DFT results

Q: What does PBEsol give for a (110)-oriented surface of Sc-Rh-In compound Sc₄RhIn [F-43m]?
A: The vacuum work function is 3.88 eV.